compound; space group; case; method; computed band gap Eg [eV]
Ti3TaNb2Ru6; P-3m1; (10-10) slab, 3.8 Å film; HISS; 0.00